Calculations on a (110) slab of V-Pd-Cu compound VPd3Cu2 in P4/mmm (thickness t = 11.6 Å) with PBEsol yield a density of states N(E) averaged over approximately EF ± 0.2 eV of 0.856 states/eV per atom.
Calculations on a (110) slab of Ta-Rh compound Ta4Rh in I4/m (thickness t = 15.1 Å) with r2SCAN yield a density of states N(E) averaged over approximately EF ± 0.2 eV of 0.966 states/eV per atom.
With PBEsol, we obtain for the Ba-Mg-Au compound BaMgAu in P4/nmm a density of states N(E) averaged over approximately EF ± 0.2 eV of 0.736 states/eV per atom, a Hill shear modulus of 10.51 GPa, an isotropic Young's modulus in the Voigt–Reuss–Hill (VRH) scheme of 27.73 GPa, an elastic stiffness constant C11 of 51.77 GPa, an elastic stiffness constant C12 of 26.90 GPa and an elastic stiffness constant C13 of 22.32 GPa.
Calculations on the (11-20) surface of Hf4AuZnN2 in P-6m2 (6.4 Å film) with PBEsol yield a density of states N(E) averaged over approximately EF ± 0.2 eV of 0.725 states/eV per atom.
Calculations on a (0001)-oriented hexagonal C40 titanium disilicide surface (thickness t = 4.4 Å) with LDA yield a density of states N(E) averaged over approximately EF ± 0.2 eV of 0.750 states/eV per atom.
Calculations on a (110) slab of Sc-Zr-Zn compound ScZrZn2 in P4/mmm (thickness t = 9.2 Å) with r2SCAN+SOC yield a density of states N(E) averaged over approximately EF ± 0.2 eV of 0.832 states/eV per atom.
With r2SCAN, we obtain for a (001) slab of tungsten vanadium oxide WVO4 in P-421m (thickness t = 11.1 Å) a density of states N(E) averaged over approximately EF ± 0.2 eV of 0.112 states/eV per atom and a degree of spin polarisation around EF of 67.25 %.
With HSE06, we obtain for the (110) surface of Co2AlSi in Fm-3m (3.9 Å film) a density of states N(E) averaged over approximately EF ± 0.2 eV of 0.195 states/eV per atom, a degree of spin polarisation around EF of 29.61 % and a largest on-site spin moment of 1.534 μ_B.
With HSE06, we obtain for a (001) film of MgPd2As (about 8 Å thick (on the ordered crystal's own axes), with Cd for the outermost Mg) a density of states N(E) averaged over approximately EF ± 0.2 eV of 0.355 states/eV per atom.
With r2SCAN, we obtain for a (010) slab of lanthanum cobalt platinum germanide La2CoPtGe4 in Amm2 (thickness t = 8.6 Å) a density of states N(E) averaged over approximately EF ± 0.2 eV of 0.543 states/eV per atom.
Calculations on a (101) slab of Ti-Hg compound TiHg (approximately 14 Å thick) with HSE06 yield a density of states N(E) averaged over approximately EF ± 0.2 eV of 0.433 states/eV per atom, a degree of spin polarisation around EF of 0.15 % and a largest on-site spin moment of 1.408 μ_B.
Calculations on a (11-20) slab of Rh-Au-Sn compound RhAuSn2 in P-3m1 (thickness t = 10.4 Å) with HSE06 yield a density of states N(E) averaged over approximately EF ± 0.2 eV of 0.391 states/eV per atom.
Calculations on a (110) slab of scandium bismuth selenide Sc5Bi4Se in I4/mmm (thickness t = 11.7 Å) with r2SCAN+SOC yield a density of states N(E) averaged over approximately EF ± 0.2 eV of 0.302 states/eV per atom.
With PBEsol, we obtain for a (10-11) slab of Ti-Mo compound Ti4Mo3 (film thickness ~11 Å, {433}-oriented with respect to the parent cubic axes, Hf in place of the outermost Ti) a density of states N(E) averaged over approximately EF ± 0.2 eV of 1.409 states/eV per atom.
Calculations on a (110) slab of Ta-Fe-Rh-Zn compound TaFeRhZn in F-43m (thickness t = 10.6 Å) with rMS-RPBEl yield a density of states N(E) averaged over approximately EF ± 0.2 eV of 0.525 states/eV per atom, a degree of spin polarisation around EF of -6.11 % and a largest on-site spin moment of 2.361 μ_B.
With LDA, we obtain for a (001)-oriented B19 WIr surface (thickness t = 4.8 Å) a density of states N(E) averaged over approximately EF ± 0.2 eV of 0.957 states/eV per atom.
With LDA, we obtain for VMo3 in Immm a density of states N(E) averaged over approximately EF ± 0.2 eV of 0.510 states/eV per atom and an average vF of 6.866 10⁵ m/s.
Calculations on a (100) slab of Fe-Ni compound Fe8Ni in I4/mmm (thickness t = 8.4 Å) with r2SCAN yield a density of states N(E) averaged over approximately EF ± 0.2 eV of 0.895 states/eV per atom, a degree of spin polarisation around EF of -70.74 % and a largest on-site spin moment of 3.239 μ_B.
Calculations on a (010) slab of W-Ag compound W3Ag in Immm (thickness t = 6.6 Å) with PBEsol yield a density of states N(E) averaged over approximately EF ± 0.2 eV of 0.987 states/eV per atom.
Calculations on Sr3InO in P63/mmc with r2SCAN yield a density of states N(E) averaged over approximately EF ± 0.2 eV of 0.745 states/eV per atom.
With r2SCAN, we obtain for the (10-10) surface of Zr3RhGa5 in P-62m (17.2 Å film) a density of states N(E) averaged over approximately EF ± 0.2 eV of 0.299 states/eV per atom.
With HSE06, we obtain for a (100) slab of La-Pd-Ag compound La4Pd2Ag5 in P2/m (thickness t = 7.4 Å) a density of states N(E) averaged over approximately EF ± 0.2 eV of 0.522 states/eV per atom.
With PBEsol, we obtain for a (100)-oriented lanthanum monogermanide surface in Cmcm (thickness t = 6.8 Å) a density of states N(E) averaged over approximately EF ± 0.2 eV of 0.937 states/eV per atom.
Calculations on the silver antimonide Ag8Sb in I4/mmm with optPBE-vdW yield a density of states N(E) averaged over approximately EF ± 0.2 eV of 0.272 states/eV per atom.
Calculations on a (110) slab of Zr-Nb-Mn compound ZrNb4Mn5 in P4/mmm (thickness t = 6.5 Å) with HSE06 yield a density of states N(E) averaged over approximately EF ± 0.2 eV of 0.479 states/eV per atom, a degree of spin polarisation around EF of -16.85 % and a largest on-site spin moment of 3.481 μ_B.
Calculations on a (10-11) slab of Ni-Sn compound Ni3Sn2 in R-3m (thickness t = 4.4 Å) with LDA yield a density of states N(E) averaged over approximately EF ± 0.2 eV of 1.092 states/eV per atom.
With PBEsol, we obtain for the (010) surface of TiW2AgAl5 in Fmm2 (6.7 Å film) a density of states N(E) averaged over approximately EF ± 0.2 eV of 0.845 states/eV per atom.
With PBEsol, we obtain for a (101) slab of niobium ruthenium germanide NbRu3Ge2 in P4/mmm (thickness t = 11.4 Å) a density of states N(E) averaged over approximately EF ± 0.2 eV of 0.622 states/eV per atom.
With r2SCAN+rVV10, we obtain for the (11-20) surface of Zr2NiP2 in P63/mmc (3.7 Å film) a density of states N(E) averaged over approximately EF ± 0.2 eV of 0.794 states/eV per atom.
Calculations on a (100) slab of Mg-Hf-Zn compound MgHfZn in P4/nmm (thickness t = 6.4 Å) with r2SCAN yield a density of states N(E) averaged over approximately EF ± 0.2 eV of 0.689 states/eV per atom.
With rev-vdW-DF2, we obtain for an isolated sheet of iron tantalum telluride FeTaTe3 in P21/m (layer count 2) a density of states N(E) averaged over approximately EF ± 0.2 eV of 0.436 states/eV per atom and a largest on-site spin moment of 2.017 μ_B.
With PBEsol, we obtain for the (010) surface of Mn2Al3Si2 in Cm (7.5 Å film) a density of states N(E) averaged over approximately EF ± 0.2 eV of 0.412 states/eV per atom, a degree of spin polarisation around EF of -44.72 % and a largest on-site spin moment of 2.315 μ_B.